Relaxed structures from a DFT study of these cases:
- S on N's site with added H near the interface of Si3N4 on the polar faces of GaN
- S on N's site near the interface of Si3N4 on the polar faces of GaN

They can include metastable forms and reference structures, such as a clean host or a free molecule. Learned potentials proposed many of the starting structures, and made any amorphous part.

A periodic cell (Ga75H22N145SSi50, charge +2), relaxed in r2SCAN:
293
Lattice="11.4786 0 0 -0.4415 11.4701 0 -0.2932 -0.2245 23.9293" pbc="T T T"
H 7.2 10.328 0.01
N 10.158 1.233 0.434
N 0.031 6.624 0.541
N 9.181 4.396 0.674
N 1.687 0.436 0.831
N 6.991 1.965 0.801
N 3.839 2.71 0.832
N 0.761 3.557 0.827
N 6.128 4.977 0.751
N 2.17 8.855 0.804
N 10.534 9.635 0.764
N 4.302 11.093 0.781
N 3.06 5.768 0.872
N 8.297 7.352 0.918
N 5.257 8.079 0.87
N 7.407 10.41 0.995
Ga 8.738 2.495 1.231
Ga 0.398 1.675 1.339
Ga 1.788 7.03 1.326
Ga 10.129 7.837 1.313
Ga 0.844 10.182 1.339
Ga 9.221 10.977 1.277
Ga 6.522 0.276 1.441
Ga 3.374 0.901 1.438
Ga 5.688 3.172 1.39
Ga 2.579 4.072 1.44
Ga 10.946 4.861 1.388
Ga 7.842 5.55 1.429
Ga 4.761 6.261 1.382
Ga 6.989 8.621 1.52
Ga 3.916 9.339 1.471
N 0.354 1.731 3.328
N 8.794 2.5 3.263
N 10.964 4.809 3.312
N 1.708 7.089 3.332
N 10.1 7.845 3.3
N 0.823 10.125 3.327
N 9.21 10.945 3.268
N 6.533 0.194 3.401
N 3.475 0.943 3.398
N 5.651 3.255 3.36
N 2.569 3.988 3.391
N 7.871 5.533 3.354
N 4.828 6.317 3.364
N 6.989 8.621 3.434
N 3.908 9.364 3.399
Ga 7.012 1.994 3.939
Ga 3.044 5.788 3.915
Ga -0.04 6.572 3.92
Ga 8.314 7.323 3.938
Ga 10.534 9.676 3.897
Ga 1.684 0.449 3.959
Ga 10.088 1.236 3.972
Ga 3.902 2.726 4.006
Ga 0.804 3.495 3.97
Ga 9.207 4.26 3.956
Ga 6.101 5.02 3.994
Ga 5.224 8.084 4.032
Ga 2.123 8.87 3.979
Ga 7.457 10.427 3.984
Ga 4.345 11.156 4.039
N 7.008 1.983 5.923
N 0.813 3.498 5.94
N 9.214 4.274 5.923
N 6.115 5.025 5.948
N 3.053 5.771 5.909
N -0.045 6.542 5.888
N 8.308 7.329 5.895
N 10.54 9.674 5.875
N 1.693 0.449 5.951
N 10.093 1.221 5.95
N 3.903 2.734 5.967
N 5.221 8.095 5.98
N 2.125 8.866 5.957
N 7.464 10.408 5.955
N 4.346 11.153 5.994
Ga 10.099 7.864 6.255
Ga 1.749 7.039 6.409
Ga 7.878 5.541 6.535
Ga 6.566 0.206 6.585
Ga 3.453 0.961 6.602
Ga 0.38 1.72 6.604
Ga 8.759 2.489 6.569
Ga 5.673 3.235 6.571
Ga 2.579 4.003 6.57
Ga 10.978 4.762 6.557
Ga 4.799 6.297 6.569
Ga 6.997 8.628 6.554
Ga 3.893 9.372 6.593
Ga 0.811 10.156 6.597
Ga 9.22 10.914 6.599
H 1.001 7.885 8.183
N 8.743 2.515 8.53
N 5.653 3.229 8.53
N 2.562 4.04 8.548
N 10.99 4.703 8.527
N 7.836 5.533 8.488
N 4.782 6.306 8.533
N 1.663 7.154 8.478
S 10.116 7.925 8.537
N 6.945 8.647 8.513
N 3.892 9.387 8.544
N 6.564 0.198 8.555
N 3.463 0.983 8.566
N 0.391 1.707 8.591
N 0.854 10.171 8.608
N 9.217 10.952 8.579
Ga 9.179 4.294 9.145
Ga 10.066 1.278 9.203
Ga 6.988 1.982 9.189
Ga 3.902 2.752 9.217
Ga 6.099 4.983 9.163
Ga 3.098 5.745 9.226
Ga 8.064 7.277 9.209
Ga 5.195 8.109 9.155
Ga 7.45 10.408 9.208
Ga 4.347 11.173 9.18
Ga 1.747 0.484 9.289
Ga 0.843 3.457 9.258
Ga 0.056 6.334 9.281
Ga 2.217 9.003 9.347
Ga 10.617 9.977 9.46
N 10.056 1.251 11.144
N 9.194 4.351 11.064
N 6.13 4.988 11.11
N 2.996 5.816 11.135
N -0.042 6.603 11.125
N 8.315 7.371 11.075
N 5.237 8.06 11.087
N 4.278 11.102 11.115
N 6.988 1.972 11.154
N 3.89 2.766 11.166
N 0.826 3.518 11.248
N 2.157 8.845 11.241
N 7.434 10.401 11.173
N 1.718 0.426 11.264
N 10.561 9.78 11.404
Ga 6.475 0.172 11.73
Ga 8.763 2.571 11.718
Ga 10.95 4.827 11.732
Ga 4.801 6.264 11.727
Ga 10.083 7.903 11.747
Ga 6.984 8.609 11.747
Ga 5.659 3.216 11.795
Ga 7.855 5.609 11.768
Ga 3.957 9.308 11.819
Ga 3.487 0.973 11.878
Ga 0.348 1.7 11.872
Ga 2.6 4.045 11.945
Ga 1.691 7.055 11.874
Ga 9.1 11.035 11.952
Ga 0.949 10.128 12.101
H 3.7 1.108 13.446
H 0.21 1.489 13.402
N 6.107 0.007 13.556
N 8.943 2.953 13.565
N 10.788 5.191 13.628
N 5.007 6.106 13.608
N 9.995 7.809 13.631
N 6.981 8.28 13.614
N 8.073 5.771 13.666
N 2.949 4.281 13.8
N 1.404 7.128 13.766
N 4.066 8.69 13.772
N 9.034 -0.013 13.95
N 5.58 3.132 13.868
N 1.576 9.815 13.985
H 6.552 3.385 14.089
H -0.028 4.524 14.07
Si 9.14 4.568 14.124
Si 8.4 7.419 14.175
Si 5.497 7.606 14.225
H 4.268 9.616 14.183
Si -0.22 6.834 14.292
Si 4.556 4.647 14.37
H 0.454 2.643 14.476
Si 2.389 8.332 14.519
H 9.332 10.964 14.512
Si 5.614 1.331 14.608
Si 6.96 11.168 14.635
Si 8.84 1.718 14.735
N 0.552 3.396 15.159
N 7.265 1.368 15.295
Si 2.176 3.903 15.279
Si 0.896 10.597 15.279
N 1.52 0.804 15.51
N 10.671 10.636 15.688
N 3.375 2.734 15.842
N 9.197 4.31 15.783
N 4.66 0.452 15.907
N 10.105 1.829 15.918
N 5.697 7.639 15.925
N 8.474 7.86 15.868
N 6.587 10.164 15.933
N -0.387 6.787 16.029
N 4.712 4.83 16.092
Si 10.62 3.45 16.198
N 2.807 8.035 16.19
Si -0.1 0.796 16.3
Si 3.023 1.174 16.283
H 9.034 5.092 16.405
N 1.955 5.255 16.398
Si 7.042 8.582 16.46
Si 9.806 7.581 16.918
Si 4.38 7.921 16.925
N 1.291 10.021 16.908
Si 5.274 10.859 16.936
Si 4.542 3.336 16.989
H 6.439 2.067 17.083
Si 3.448 5.389 17.212
Si 0.506 5.746 17.169
Si -0.364 10.189 17.315
N 4.25 9.573 17.54
N 11.086 4.204 17.628
Si 2.513 9.165 17.625
N 5.697 2.354 17.726
H 6.815 6.036 17.844
N 2.593 1.347 17.927
N -0.14 0.308 18.014
N 10.304 8.908 17.955
N 9.4 6.423 18.097
N 4.067 6.689 18.113
N 6.857 0.113 18.179
N 3.494 3.994 18.198
N 7.089 8.76 18.165
H 2.057 0.601 18.344
N 0.609 6.742 18.598
H 8.733 2.136 18.684
Si 7.928 5.981 18.805
Si 2.672 2.723 18.939
Si 7.376 10.354 18.893
N 9.648 2.198 19.123
Si 10.066 3.878 19.067
Si 5.913 1.264 19.16
N 8.36 4.415 19.342
N 2.111 8.842 19.349
Si 10.363 0.677 19.427
Si 10.57 6.504 19.383
N 8.982 10.664 19.512
Si 6.505 8.115 19.731
Si 10.113 9.289 19.661
Si 4.281 6.266 19.838
N 4.979 -0.081 19.955
N 1.301 3.019 19.966
Si 1.611 7.259 19.952
N 3.82 2.287 20.114
N 10.934 4.971 20.087
N 5.432 4.89 20.17
N 2.57 5.85 20.279
N 7.5 6.85 20.257
N 9.902 7.761 20.328
N 4.897 7.914 20.282
N 6.643 9.744 20.327
N 6.404 2.46 20.374
Si 7.118 4.024 20.436
N 2.145 0.309 20.507
Si 1.134 4.645 20.616
N -0.026 9.879 20.615
Si 1.719 10.056 20.596
Si 3.778 0.729 20.795
Si 4.898 3.356 20.754
Si 4.783 9.724 20.811
N 10.992 0.927 21.137
Si 1.133 1.587 21.052
H -0.384 10.696 21.127
Si 8.695 7.365 21.477
H 0.17 8.228 21.53
N 0.709 7.362 21.569
N 3.139 9.866 21.688
Si 7.265 10.086 21.922
N 8.365 0.28 22.142
N 7.364 4.294 22.172
N 0.781 4.823 22.326
N 8.209 8.738 22.333
N 4.513 3.632 22.41
N 9.548 6.019 22.367
N 5.534 10.138 22.414
H 7.558 0.828 22.464
N 4.081 0.933 22.471
Si 9.803 1.255 22.485
N 1.677 2.291 22.535
N 10.122 3.029 22.512
H 5.495 6.121 22.559
Si -0.162 6.229 22.639
Si 8.97 4.388 22.824
Si 5.785 4.72 22.926
Si 3.428 2.4 23.037
Si 0.382 3.343 23.031
Si 4.053 10.823 22.956
H 1.945 8.629 23.711
H 10.16 9.388 23.671
H 7.951 7.285 23.835
H 4.996 7.914 23.779

A periodic cell (Ga75H22N145SSi50, charge +2), relaxed in r2SCAN:
293
Lattice="11.4786 0 0 -0.4415 11.4701 0 -0.2932 -0.2245 23.9293" pbc="T T T"
H 7.201 10.334 0.005
N 10.158 1.236 0.431
N 0.031 6.627 0.542
N 9.181 4.4 0.672
N 6.125 4.983 0.749
N 6.99 1.972 0.795
N 3.836 2.715 0.831
N 0.76 3.561 0.826
N 2.169 8.858 0.827
N 10.536 9.638 0.774
N 4.301 11.094 0.784
N 1.683 0.437 0.852
N 3.057 5.772 0.875
N 8.298 7.354 0.913
N 5.255 8.082 0.88
N 7.408 10.414 0.99
Ga 8.737 2.5 1.226
Ga 0.392 1.683 1.34
Ga 1.784 7.026 1.325
Ga 10.128 7.837 1.312
Ga 9.22 10.984 1.273
Ga 6.525 0.283 1.433
Ga 3.375 0.908 1.436
Ga 5.686 3.177 1.386
Ga 2.576 4.075 1.444
Ga 10.944 4.864 1.388
Ga 7.84 5.553 1.426
Ga 4.758 6.26 1.388
Ga 0.84 10.186 1.352
Ga 6.994 8.626 1.515
Ga 3.921 9.345 1.477
N 0.351 1.74 3.328
N 8.794 2.506 3.258
N 10.964 4.816 3.311
N 10.102 7.849 3.298
N 9.209 10.952 3.264
N 6.534 0.201 3.392
N 3.473 0.951 3.395
N 5.65 3.26 3.356
N 2.566 3.997 3.394
N 7.868 5.538 3.351
N 4.82 6.317 3.368
N 1.707 7.09 3.353
N 6.992 8.626 3.427
N 3.907 9.367 3.425
N 0.828 10.124 3.365
Ga 7.013 2.003 3.937
Ga 3.042 5.788 3.947
Ga -0.048 6.574 3.935
Ga 8.316 7.325 3.939
Ga 2.128 8.858 3.921
Ga 10.518 9.677 3.898
Ga 1.684 0.469 3.962
Ga 10.085 1.244 3.974
Ga 3.903 2.736 4.009
Ga 0.802 3.504 3.977
Ga 9.206 4.265 3.956
Ga 6.101 5.022 3.998
Ga 5.239 8.074 4.027
Ga 7.454 10.433 3.981
Ga 4.35 11.179 4.031
N 1.685 0.481 5.946
N 10.088 1.231 5.949
N 7.01 1.996 5.918
N 0.81 3.514 5.941
N 9.206 4.278 5.919
N 6.109 5.03 5.945
N 3.038 5.779 5.924
N -0.071 6.541 5.89
N 8.31 7.33 5.891
N 10.505 9.685 5.865
N 7.45 10.414 5.949
N 3.905 2.736 5.965
N 5.245 8.083 5.968
N 4.359 11.19 5.979
N 2.104 8.879 6.073
Ga 10.092 7.87 6.28
Ga 7.872 5.543 6.543
Ga 6.579 0.233 6.595
Ga 3.447 0.974 6.618
Ga 0.369 1.75 6.617
Ga 8.756 2.501 6.577
Ga 5.672 3.241 6.58
Ga 2.583 3.997 6.593
Ga 10.961 4.759 6.575
Ga 4.791 6.29 6.593
Ga 1.675 6.937 6.56
Ga 7.019 8.626 6.562
Ga 4.05 9.426 6.59
Ga 0.707 10.247 6.614
Ga 9.194 10.932 6.606
H 2.217 8.827 7.093
N 8.745 2.525 8.531
N 5.659 3.222 8.532
N 11.005 4.737 8.534
N 7.843 5.533 8.487
N 4.804 6.288 8.539
N 1.767 7.078 8.512
S 10.114 7.939 8.537
N 6.938 8.648 8.512
N 3.859 9.367 8.525
N 6.549 0.193 8.556
N 3.462 0.975 8.568
N 0.389 1.715 8.593
N 2.581 4.014 8.555
N 0.832 10.187 8.593
N 9.202 10.964 8.576
Ga 9.199 4.311 9.148
Ga 10.066 1.287 9.208
Ga 6.988 1.98 9.196
Ga 3.905 2.748 9.226
Ga 6.104 4.979 9.169
Ga 3.06 5.778 9.209
Ga 0.132 6.408 9.234
Ga 8.067 7.278 9.209
Ga 5.181 8.093 9.153
Ga 7.44 10.408 9.213
Ga 4.321 11.149 9.187
Ga 1.747 0.48 9.297
Ga 0.852 3.473 9.259
Ga 2.117 8.867 9.288
Ga 10.603 9.982 9.455
N 10.057 1.249 11.145
N 9.197 4.35 11.064
N 6.137 4.979 11.114
N 3.009 5.797 11.147
N -0.038 6.61 11.101
N 8.314 7.369 11.074
N 5.236 8.051 11.08
N 4.274 11.09 11.115
N 6.991 1.964 11.157
N 3.896 2.753 11.173
N 0.83 3.518 11.248
N 2.14 8.83 11.208
N 7.431 10.398 11.172
N 1.718 0.424 11.266
N 10.555 9.78 11.396
Ga 6.47 0.164 11.73
Ga 8.766 2.572 11.717
Ga 10.957 4.84 11.708
Ga 4.8 6.25 11.725
Ga 10.09 7.896 11.737
Ga 6.979 8.604 11.743
Ga 5.663 3.21 11.799
Ga 7.857 5.606 11.766
Ga 3.936 9.289 11.789
Ga 3.487 0.965 11.882
Ga 0.349 1.703 11.872
Ga 2.608 4.043 11.943
Ga 1.696 7.039 11.868
Ga 9.099 11.033 11.95
Ga 0.95 10.117 12.082
H 0.206 1.49 13.403
H 3.708 1.1 13.451
N 6.106 0.003 13.557
N 8.943 2.951 13.563
N 10.791 5.191 13.615
N 5.016 6.1 13.609
N 9.997 7.809 13.625
N 6.981 8.28 13.611
N 8.077 5.77 13.664
N 2.953 4.275 13.805
N 1.406 7.124 13.763
N 4.062 8.681 13.758
N 9.033 -0.014 13.947
N 5.582 3.128 13.872
H -0.021 4.525 14.05
N 1.577 9.812 13.976
H 6.554 3.38 14.094
Si 9.146 4.568 14.116
Si 8.402 7.419 14.168
Si 5.497 7.604 14.218
H 4.266 9.613 14.155
Si -0.218 6.832 14.285
Si 4.559 4.645 14.371
H 0.454 2.646 14.471
Si 2.39 8.329 14.511
H 9.332 10.963 14.509
Si 5.613 1.329 14.606
Si 6.961 11.167 14.633
Si 8.84 1.717 14.732
N 0.554 3.395 15.159
N 7.266 1.366 15.296
Si 2.179 3.9 15.279
Si 0.898 10.595 15.27
N 1.524 0.802 15.509
N 10.672 10.636 15.683
N 3.376 2.732 15.848
N 9.202 4.311 15.776
N 4.661 0.451 15.909
N 10.105 1.828 15.916
N 5.697 7.639 15.921
N 8.475 7.86 15.864
N 6.589 10.164 15.934
N -0.386 6.785 16.025
N 4.715 4.827 16.095
Si 10.621 3.45 16.194
N 2.809 8.035 16.185
Si -0.097 0.796 16.294
Si 3.024 1.171 16.285
H 9.038 5.095 16.395
N 1.957 5.252 16.4
Si 7.042 8.581 16.456
Si 9.807 7.579 16.912
Si 4.38 7.92 16.921
N 1.291 10.019 16.902
Si 5.274 10.856 16.933
Si 4.544 3.334 16.991
H 6.437 2.062 17.082
Si 3.45 5.387 17.211
Si 0.507 5.746 17.164
Si -0.363 10.187 17.308
N 4.251 9.571 17.541
N 11.085 4.203 17.626
Si 2.514 9.164 17.619
N 5.7 2.353 17.728
H 6.813 6.037 17.844
N 2.594 1.344 17.929
N -0.14 0.307 18.01
N 10.305 8.907 17.95
N 9.4 6.424 18.095
N 4.067 6.689 18.112
N 6.858 0.11 18.179
N 3.497 3.993 18.202
N 7.09 8.757 18.163
H 2.055 0.599 18.345
N 0.609 6.741 18.596
H 8.74 2.134 18.666
Si 7.929 5.981 18.802
Si 2.671 2.722 18.938
Si 7.377 10.351 18.89
N 9.646 2.197 19.123
Si 10.066 3.877 19.063
Si 5.918 1.262 19.159
N 8.359 4.416 19.34
N 2.111 8.843 19.347
Si 10.362 0.675 19.421
Si 10.57 6.503 19.379
N 8.982 10.662 19.511
Si 6.505 8.114 19.728
Si 10.114 9.288 19.655
Si 4.28 6.267 19.835
Si 1.611 7.26 19.948
N 4.981 -0.08 19.959
N 1.298 3.018 19.966
N 3.813 2.289 20.122
N 10.932 4.971 20.086
N 5.432 4.892 20.173
N 2.569 5.85 20.279
N 7.501 6.851 20.256
N 9.904 7.761 20.325
N 4.897 7.913 20.283
N 6.643 9.743 20.325
N 6.402 2.461 20.376
Si 7.116 4.026 20.434
N 2.145 0.308 20.51
Si 1.133 4.646 20.612
N -0.026 9.879 20.613
Si 1.719 10.055 20.593
Si 3.778 0.73 20.796
Si 4.897 3.357 20.753
Si 4.784 9.723 20.809
N 10.991 0.928 21.135
Si 1.133 1.587 21.05
H -0.385 10.695 21.125
Si 8.696 7.367 21.473
H 0.169 8.229 21.528
N 0.71 7.364 21.57
N 3.139 9.865 21.69
Si 7.266 10.086 21.919
N 8.364 0.281 22.14
N 7.362 4.297 22.172
N 0.782 4.824 22.325
N 8.212 8.739 22.334
N 4.513 3.634 22.411
N 9.548 6.021 22.368
N 5.535 10.137 22.416
H 7.555 0.832 22.451
N 4.079 0.933 22.476
Si 9.802 1.258 22.478
N 1.674 2.289 22.537
N 10.12 3.03 22.511
H 5.492 6.126 22.559
Si -0.162 6.23 22.635
Si 8.969 4.391 22.821
Si 5.783 4.724 22.922
Si 3.426 2.402 23.034
Si 0.38 3.344 23.029
Si 4.053 10.821 22.954
H 1.943 8.637 23.733
H 10.176 9.395 23.68
H 7.955 7.289 23.83
H 4.988 7.918 23.788

A periodic cell (Ga75H22N145SSi50, charge +1, net moment 1 μB), relaxed in r2SCAN:
293
Lattice="11.4786 0 0 -0.4415 11.4701 0 -0.2932 -0.2245 23.9293" pbc="T T T"
H 7.213 10.326 0.002
N 10.166 1.238 0.423
N 0.041 6.63 0.528
N 9.192 4.404 0.672
N 6.142 4.982 0.748
N 1.699 0.444 0.825
N 7.002 1.971 0.787
N 3.85 2.72 0.823
N 0.771 3.57 0.821
N 3.079 5.77 0.831
N 2.187 8.857 0.787
N 10.548 9.641 0.754
N 4.316 11.1 0.767
N 8.316 7.357 0.913
N 5.28 8.077 0.858
N 7.42 10.413 0.987
Ga 8.746 2.504 1.234
Ga 0.407 1.686 1.328
Ga 1.806 7.025 1.309
Ga 10.147 7.843 1.316
Ga 0.861 10.185 1.33
Ga 9.234 10.982 1.272
Ga 6.537 0.282 1.437
Ga 3.391 0.909 1.424
Ga 5.7 3.176 1.39
Ga 2.594 4.087 1.441
Ga 10.957 4.874 1.393
Ga 7.854 5.559 1.434
Ga 4.767 6.263 1.386
Ga 3.939 9.341 1.449
Ga 7.007 8.624 1.522
N 0.359 1.753 3.304
N 8.805 2.514 3.258
N 10.977 4.831 3.314
N 1.72 7.078 3.294
N 10.123 7.855 3.292
N 0.849 10.129 3.315
N 9.225 10.956 3.256
N 6.549 0.204 3.392
N 3.503 0.957 3.371
N 5.668 3.266 3.354
N 2.584 4.003 3.387
N 7.886 5.549 3.356
N 4.833 6.32 3.361
N 7.014 8.625 3.43
N 3.943 9.369 3.368
Ga 1.706 0.479 3.909
Ga 7.024 2.003 3.944
Ga -0.016 6.593 3.946
Ga 2.163 8.845 3.934
Ga 10.549 9.684 3.886
Ga 10.1 1.248 3.967
Ga 3.917 2.738 4.007
Ga 0.817 3.514 3.971
Ga 9.223 4.274 3.961
Ga 6.115 5.032 3.999
Ga 3.047 5.803 3.952
Ga 8.345 7.336 3.953
Ga 5.248 8.086 4.028
Ga 7.471 10.435 3.984
Ga 4.358 11.161 4.03
N 1.717 0.508 5.877
N 10.099 1.237 5.939
N 7.019 1.992 5.921
N 0.822 3.521 5.933
N 9.231 4.291 5.922
N 6.136 5.035 5.946
N 3.047 5.798 5.924
N -0.026 6.577 5.908
N 8.347 7.352 5.908
N 2.195 8.838 5.872
N 10.571 9.704 5.857
N 7.476 10.419 5.947
N 3.919 2.747 5.961
N 5.256 8.092 5.967
N 4.354 11.161 5.981
Ga 10.133 7.9 6.311
Ga 0.917 10.175 6.389
Ga 7.898 5.561 6.541
Ga 6.57 0.215 6.586
Ga 3.46 0.975 6.605
Ga 0.389 1.739 6.587
Ga 8.769 2.509 6.57
Ga 5.684 3.247 6.576
Ga 2.592 4.021 6.579
Ga 10.996 4.793 6.569
Ga 4.806 6.3 6.578
Ga 1.749 7.083 6.555
Ga 7.019 8.637 6.559
Ga 3.927 9.367 6.582
Ga 9.234 10.929 6.603
N 1.159 10.14 8.33
N 8.733 2.56 8.527
N 5.653 3.23 8.531
N 2.585 4.008 8.545
N 11.012 4.771 8.534
N 7.865 5.564 8.489
N 4.818 6.284 8.534
N 1.793 7.062 8.515
N 6.974 8.649 8.515
N 3.953 9.352 8.528
H 0.27 9.662 8.454
N 6.515 0.215 8.553
N 3.414 0.962 8.568
N 0.374 1.727 8.567
S 10.178 8.091 8.595
N 9.101 11.019 8.566
Ga 9.209 4.334 9.14
Ga 5.234 8.078 9.145
Ga 10.047 1.323 9.19
Ga 6.981 1.989 9.185
Ga 3.891 2.73 9.209
Ga 0.854 3.482 9.236
Ga 6.118 4.988 9.157
Ga 3.071 5.765 9.195
Ga 0.131 6.456 9.221
Ga 8.133 7.309 9.201
Ga 2.251 8.809 9.223
Ga 7.385 10.425 9.209
Ga 4.298 11.151 9.167
Ga 1.663 0.414 9.277
Ga 10.416 10.254 9.762
N 9.193 4.35 11.063
N 6.134 4.98 11.108
N 3.005 5.795 11.142
N -0.049 6.616 11.104
N 8.314 7.368 11.081
N 5.236 8.047 11.083
N 4.261 11.09 11.109
N 10.036 1.236 11.152
N 6.98 1.964 11.153
N 3.887 2.752 11.166
N 0.823 3.512 11.234
N 2.124 8.835 11.178
N 7.415 10.403 11.187
N 1.715 0.413 11.279
N 10.47 9.781 11.636
Ga 6.448 0.165 11.724
Ga 8.752 2.575 11.712
Ga 10.957 4.84 11.694
Ga 4.794 6.249 11.715
Ga 6.976 8.602 11.747
Ga 5.653 3.215 11.783
Ga 7.85 5.605 11.759
Ga 10.073 7.875 11.78
Ga 3.922 9.285 11.768
Ga 3.483 0.966 11.866
Ga 0.339 1.696 11.859
Ga 2.599 4.042 11.93
Ga 1.69 7.046 11.851
Ga 0.935 10.111 12.095
Ga 9.032 11.063 12.067
H 0.191 1.508 13.396
H 3.78 1.129 13.45
N 6.092 0.001 13.556
N 8.923 2.942 13.567
N 10.789 5.17 13.612
N 5.002 6.098 13.605
N 6.977 8.267 13.617
N 8.059 5.752 13.664
N 9.985 7.764 13.662
N 2.939 4.267 13.8
N 1.399 7.12 13.759
N 4.054 8.674 13.753
N 5.565 3.134 13.859
N 9.002 0 14.001
H -0.029 4.497 14.037
N 1.58 9.808 13.984
H 6.537 3.379 14.087
Si 9.138 4.558 14.11
H 4.255 9.61 14.143
Si 8.388 7.395 14.181
Si 5.486 7.6 14.213
Si -0.218 6.807 14.293
Si 4.546 4.642 14.359
H 0.444 2.634 14.474
Si 2.384 8.323 14.507
Si 5.555 1.328 14.581
H 9.304 10.972 14.556
Si 6.924 11.184 14.654
Si 8.801 1.731 14.757
N 0.547 3.379 15.169
N 7.218 1.381 15.302
Si 2.17 3.892 15.275
Si 0.888 10.589 15.269
N 1.508 0.796 15.508
N 10.66 10.632 15.683
N 3.368 2.722 15.843
N 9.195 4.306 15.773
N 4.635 0.436 15.91
N 10.083 1.827 15.929
N 5.685 7.636 15.919
N 8.461 7.846 15.875
N 6.569 10.161 15.938
N -0.389 6.771 16.033
N 4.704 4.82 16.086
Si 10.613 3.446 16.197
N 2.799 8.029 16.186
Si -0.112 0.794 16.291
Si 3.008 1.163 16.286
H 9.026 5.09 16.391
N 1.95 5.244 16.398
Si 7.029 8.577 16.455
Si 9.802 7.572 16.913
Si 4.37 7.916 16.919
N 1.281 10.017 16.904
Si 5.256 10.852 16.936
Si 4.535 3.328 16.983
H 6.416 2.046 17.063
Si 3.446 5.383 17.205
Si 0.503 5.737 17.169
Si -0.372 10.186 17.308
N 4.239 9.564 17.545
N 11.078 4.198 17.629
Si 2.503 9.158 17.617
N 5.689 2.345 17.72
H 6.812 6.036 17.842
N 2.578 1.344 17.928
N 10.299 8.904 17.949
N -0.149 0.305 18.009
N 9.397 6.421 18.099
N 4.062 6.683 18.108
N 6.852 0.108 18.175
N 3.492 3.99 18.195
N 7.082 8.756 18.161
H 2.031 0.605 18.345
N 0.608 6.737 18.597
H 8.734 2.132 18.673
Si 7.925 5.979 18.803
Si 2.666 2.721 18.935
Si 7.371 10.35 18.885
N 9.641 2.195 19.127
Si 10.062 3.875 19.065
Si 5.913 1.263 19.153
N 8.356 4.413 19.337
N 2.105 8.84 19.344
Si 10.359 0.674 19.424
Si 10.568 6.501 19.381
N 8.978 10.661 19.509
Si 6.502 8.113 19.727
Si 10.11 9.287 19.655
Si 4.279 6.264 19.831
N 4.976 -0.078 19.948
Si 1.609 7.258 19.949
N 1.295 3.019 19.962
N 3.813 2.29 20.113
N 10.929 4.968 20.084
N 5.433 4.89 20.161
N 2.568 5.848 20.276
N 7.499 6.85 20.254
N 9.902 7.761 20.324
N 4.894 7.912 20.278
N 6.64 9.743 20.32
N 6.401 2.46 20.367
Si 7.117 4.022 20.434
N 2.142 0.31 20.506
Si 1.13 4.645 20.611
N -0.028 9.88 20.607
Si 1.717 10.056 20.59
Si 4.897 3.358 20.746
Si 3.775 0.731 20.789
Si 4.782 9.726 20.804
N 10.991 0.927 21.134
Si 1.131 1.589 21.051
H -0.387 10.697 21.12
Si 8.695 7.366 21.473
H 0.17 8.23 21.523
N 0.71 7.364 21.564
N 3.14 9.87 21.68
Si 7.266 10.09 21.914
N 8.365 0.284 22.137
N 7.368 4.292 22.168
N 0.781 4.828 22.318
N 8.21 8.742 22.323
N 4.52 3.636 22.403
N 9.548 6.022 22.361
N 5.535 10.143 22.403
H 7.562 0.827 22.477
N 4.082 0.938 22.464
Si 9.804 1.259 22.485
N 1.68 2.297 22.53
N 10.126 3.033 22.506
H 5.503 6.12 22.55
Si -0.161 6.232 22.637
Si 8.974 4.391 22.823
Si 5.791 4.721 22.926
Si 4.059 10.83 22.949
Si 3.433 2.407 23.032
Si 0.386 3.35 23.029
H 1.96 8.632 23.694
H 10.173 9.392 23.662
H 7.968 7.286 23.83
H 5.027 7.9 23.767
